Formula	Case	Method	Remark	e²Qq/h (¹⁴N) [MHz]	Quadrupole asymmetry parameter
w-aluminium nitride	Mg–Ca defect pair (Mg(Al)–Ca(Al)), charge 0, spin 1, about Cs symmetry, nucleus: N with 4 Al at 1.86 to 1.90 Å, 2.79 Å from the atom with the most spin, mean of 2 alike	HSE06	the ground state is unsure; the sign means little, as η is near 1	-0.18	0.95